Computed values

r²SCAN predicts that a neutral C vacancy (next to 3 Hf and 3 W) in W2Hf2C3 (R-3m, No. 166) (supercell of 28 atoms) has a N(E) within ~0.4 eV of EF of 0.483 states/eV per atom.

r²SCAN gives W2TaSi6 (C2/m, No. 12) a mean atomic volume of 14 Å³/atom.

optB88-vdW predicts that a neutral Sn-on-S antisite in shandite-type Sn2Ni3S2 (R-3m, No. 166) (supercell of 28 atoms) has a N(E) within ~0.4 eV of EF of 0.531 states/eV per atom.

HSE06@PBE gives the (010) surface of SnSiO4 (Cmmm) (9.8 Å film) an ionisation energy of 8.3 eV.

PBE predicts that Bi2CuKO6 (R32, No. 155) (remark: doubtful: the cell and its end members may not have kept one structure) has a mixing enthalpy with respect to R-3c CuBiO3 and R-3c KBiO3 of 75.94 meV/atom.

r2SCAN+rVV10 gives the (010) surface of Fe2CoNi (Cm) (7.5 Å film) (remark: doubtful: it includes the strain energy of another functional's geometry) a γ_surf of 2.8 J m-2.

r²SCAN gives a neutral Si-on-C antisite in SnSi3C4 (P-43m) (64-atom cell, from the pure elements) a defect formation enthalpy ΔHf of 3.3 eV.

PBEsol+D3(BJ) gives P on the O site in BCT-ZnO (1/16 substitution) a calculated width of the largest electronic gap close to EF of 0.278 eV and a calculated energy of the lowest unoccupied state relative to the highest occupied state of 0.000 eV. Experimentally, undoped ZnO (hexagonal, P63mc) has a band gap of 3.3 eV.